With r²SCAN+rVV10, we obtain for polar Pca2₁ HfO2 containing Mg on 6.25% of cation sites together with compensating O-site vacancies on 3.12% of O sites ((001) film, in-plane biaxial strain -2%, a single quasi-random Hf30Mg2O62 configuration) a Z*(Mg), mean of 2.25 e, a Z*(Hf), mean of 5.15 e and a Z*(O), mean of -2.56 e.